Compound & Method & Remark & Energy of substitutional Mn relative to the lowest-energy Mn configuration there [eV] & Relative stability of the Mn_Cu–V_Cu pair (energy above the most stable Mn state there) [eV] & Energy penalty for Mn as an interstitial or interstitialcy relative to its most stable state there [eV] \\
\hline
Mn diffusion along the Σ17 (410)[001] symmetric tilt grain boundary in fcc Cu & r2SCAN & this method missed its lab check & 0.00 & 0.42 & 0.33 \\